AuFeClBr3 (space group P1); r²SCAN+D3(BJ); computed band gap 1.0 eV
Ba3SrSn2O6 (space group P-3m1); r2SCAN meta-GGA; electron effective mass 0.59 m_e